Simulation summary

## tetragonal tantalum selenide Ta₅Se₂ (#128)
r2SCAN+rVV10 results
interlayer sliding barrier: 0.68 meV Å⁻²
sliding energy barrier (higher value if there are two interlayer gaps): 0.68 meV Å⁻²

## rhombohedral Cs₂F₃H₃NaY (#166)
HSE06 results
calculated smallest direct gap: 4.18 eV
calculated band-gap energy (incl. SOC): 4.18 eV

## orthorhombic Mn-Fe-Rh-Sn compound Mn₂FeRh₄Sn (#59), (122) facet
r2SCAN results
surface energy: 1.93 J m⁻²

## rhombohedral lithium nickel oxide Li₄Ni₉O₁₁ (#166)
r2SCAN+U+rVV10 results
calculated bandgap energy: 3.53 eV

## Bi6TeO12 (R-3), (11-20) surface
r2SCAN+rVV10 results
electron affinity at the semilocal level: 2.28 eV
ionization potential (semilocal DFT): 5.11 eV

## cubic rhodium cobalt silicide Rh₂CoSi (#225)
r2SCAN results
mass per unit volume: 9.65 g/cm^3
energy relative to the most stable decomposition products: 91 meV atom⁻¹
cohesive energy of the solid: 5.54 eV/atom
total density of states (TDOS) at E_F: 0.48 per eV per atom

## rhombohedral cesium radium tantalum oxide CsRa₃TaO₆ (#167)
r2SCAN results
atomic volume: 19.8 Å³ per atom

## tetragonal Ta-Ga-Sn compound TaGaSn (#129), (001) facet
r2SCAN results
surface energy: 0.59 J m⁻²